Simulation summary

TASK predicts that C replacing O near the interface of an amorphous Al$_{2}$O$_{3}$ layer on amorphous InGa$_{3}$Zn$_{2}$O$_{8}$ (in the amorphous InGa$_{3}$Zn$_{2}$O$_{8}$, 1.0 Å away from interface 1) (remark: one site in one model; a metastable level in HSE06; the glass itself may hold the carrier; includes a wider rearrangement of the stack; the same calculation in HSE06 missed its lab check) has a thermodynamic transition level ε(+3/+2) relative to the valence band maximum of amorphous InGa$_{3}$Zn$_{2}$O$_{8}$ of 1.95 eV, a thermodynamic transition level ε(+2/+1) relative to the valence band maximum of amorphous InGa$_{3}$Zn$_{2}$O$_{8}$ of 1.79 eV, a thermodynamic transition level ε(+1/0) relative to the valence band maximum of amorphous InGa$_{3}$Zn$_{2}$O$_{8}$ of 2.09 eV and a thermodynamic transition level ε(0/-1) relative to the valence band maximum of amorphous InGa$_{3}$Zn$_{2}$O$_{8}$ of 2.33 eV. r2SCAN meta-GGA gives C replacing O near the interface of an amorphous HfO$_{2}$ layer on amorphous InGa$_{3}$Zn$_{2}$O$_{8}$ (in the amorphous InGa$_{3}$Zn$_{2}$O$_{8}$, 1.9 Å away from interface 1) (remark: one site in one model; a metastable level in HSE06; the glass itself may hold the carrier; includes a wider rearrangement of the stack; the same calculation in HSE06 missed its lab check) a thermodynamic transition level ε(+3/+2) relative to the valence band maximum of amorphous InGa$_{3}$Zn$_{2}$O$_{8}$ of 1.59 eV and a thermodynamic transition level ε(+1/0) relative to the valence band maximum of amorphous InGa$_{3}$Zn$_{2}$O$_{8}$ of 1.62 eV.